DFT results

Formula & Space group & Functional & Result \\
\hline
PbIn$_{2}$Te$_{4}$ & I$\bar{4}$, tetragonal & r2SCAN with spin-orbit coupling & spin splitting at the valence edge in r2SCAN 64 meV; spin splitting at the conduction edge in r2SCAN 157 meV; Rashba coefficient of the conduction edge in r2SCAN 1.23 eV Å; share of the conduction edge's spins on one axis in r2SCAN 50 %; overall share of the conduction edge's spins on one axis in r2SCAN 50 % \\
PbHgSiSe$_{4}$ & I$\bar{4}$, tetragonal & r2SCAN with spin-orbit coupling & spin splitting at the valence edge in r2SCAN 8 meV; Rashba coefficient of the valence edge in r2SCAN 0.28 eV Å; share of the valence edge's spins on one axis in r2SCAN 50 %; spin splitting at the conduction edge in r2SCAN 575 meV; Rashba coefficient of the conduction edge in r2SCAN 2.08 eV Å \\
NaCaBi & Pnma, orthorhombic & r2SCAN with spin-orbit coupling & spin splitting at the valence edge in r2SCAN 0.000 meV; Rashba coefficient of the valence edge in r2SCAN 0.00 eV Å; spin splitting at the conduction edge in r2SCAN 0.000 meV; Rashba coefficient of the conduction edge in r2SCAN 0.00 eV Å; valley splitting of the valence edge in r2SCAN 0.000 meV \\
BePo & P63mc & r2SCAN with spin-orbit coupling & spin splitting at the valence edge in r2SCAN 0.000 meV; Rashba coefficient of the valence edge in r2SCAN 0.00 eV Å; spin splitting at the conduction edge in r2SCAN 4 meV; valley splitting of the valence edge in r2SCAN 0.000 meV \\